Within GGA-PBEsol, the (100) face of Zn2CuAu (Pmmn) (film 8.8 angstroms in thickness) is found to have a computed band-gap energy of 0.00 eV.

The (10-10) surface of Mg2Ga (R32) (6.2 Å film) was studied in HSE, where its computed band-gap energy equals 0.00 eV.

Within TM, the (001) face of BiPdCuSe3 (P212121) (film 20.0 angstroms in thickness) is found to have a computed band-gap energy of 0.64 eV.

Within HISS, Al6CuNiPt2 (P3m1) is found to have a computed band-gap energy of 0.00 eV.

Within GGA-PBEsol, CdMgS2 (P-4m2) is found to have a computed band-gap energy of 1.90 eV.

Within vdW-DF2, PtY3 (Pnma) is found to have a computed band-gap energy of 0.00 eV.

PdPtLa2AsP (Cm) was studied in HSE, where its computed band-gap energy equals 0.00 eV.

Within HSE, the (100) surface of Fr2SnI4 (I4/mmm) (6.1 Å film) is found to have a computed band-gap energy of 2.21 eV.